DFT results

* 2H-BaMnO3 [P63/mmc], +2% biaxial strain in the (10-10) plane, other dimensions held: DFT (PBEsol) (remark: not the ground state) calculated electronic band gap 0.23 eV